{"compound": "Al2S3", "space_group": "R-3c", "system": "+3% biaxial strain in the (0001) plane", "method": "HSE06@PBE", "calculated minimum direct energy gap [eV]": 3.429, "experiment": "unstrained Al2S3 (α, P61): band gap = 4.1 eV (300 K)"}
{"compound": "cubic LiAgSe", "space_group": "F-43m", "method": "PBEsol", "ΔEf [eV atom⁻¹]": -0.65}